DFT results

[r2SCAN meta-GGA] CuAuZr, (100) slab, ~8 Å thick: vacuum work function = 3.9 eV
[r2SCAN+rVV10] (010)-oriented TiNi surface (Pnma, no. 62), 4.1 Å thick film: vacuum work function = 4.4 eV
[DFT-LDA] Al9Ga6As2P10Sb3 (C2, no. 5), middle one of the dopant pairs (remark: doubtful: it includes the strain energy of another functional's geometry): pair interaction energy E_int (negative values indicate attraction) = 0.029 eV
[DFT (PBEsol)] AlMn2Mo (Fm-3m, no. 225): enthalpy of formation = -0.2 eV/atom
[DFT (PBEsol)] D03 triiron aluminide: density of states within about 0.4 eV of the Fermi energy = 1.050 states/eV per atom, spin polarisation in the vicinity of the Fermi level = -17.68 %, highest spin moment of any atom = 2.343 Bohr magnetons; vs measured: ordered moment = 1.46 μB (D03, for Fe, 298 K, A site, neutron diffraction)
[r2SCAN meta-GGA] Sc8FeRu3Pd4 (I4/mmm) (remark: doubtful): density of states within about 0.4 eV of the Fermi energy = 0.310 states/eV per atom
[r2SCAN meta-GGA] In5HfLu2 (Cmmm, no. 65): enthalpy of formation = -0.4 eV/atom
[DFT (PBEsol)] In8N3As5 (I-4m2, no. 119), antimony replacing arsenic (site 2 of 2), site fraction 1/10: density of states within about 0.4 eV of the Fermi energy = 0.251 states/eV per atom
[HSE06 hybrid DFT] strontium stannate (C222_1, no. 20), neutral strontium vacancy (5-fold site), 40-atom supercell, elemental reference states: energy of formation = 9.0 eV
[r2SCAN meta-GGA] Hf2C (P-3m1): V/N = 16 Å^3/atom
[PET-OMat-S (machine-learned potential)] Zn3Mg4 (P6_3/m, no. 176): enthalpy of formation = 0.0 eV/atom
[DFT-LDA] Pd2Pt4Mg2B, (101) slab, thickness ≈ 9 Å, indexed as {111} in the underlying cubic cell, Cd substituted for the outermost Mg (remark: doubtful): density of states within about 0.2 eV of the Fermi energy = 0.573 states/eV per atom